Computed values

rev-vdW-DF2 predicts that the reaction Ru(C6H6)(tmm)(g) + 2 (CH3)3CNH2(g) → Ru(s) + 8 C2H4(g) + 2 HCN(g) (tmm: trimethylenemethane) (remark: this method missed its lab check, putting depositions too far uphill) has an electronic contribution to the reaction energy of 7.81 eV, a ΔG_rxn (200 °C, each gas at 1 bar) of 1.47 eV, a ΔG_rxn (300 °C, each gas at 1 bar) of 0.30 eV and a ΔG_rxn (400 °C, each gas at 1 bar) of -0.85 eV.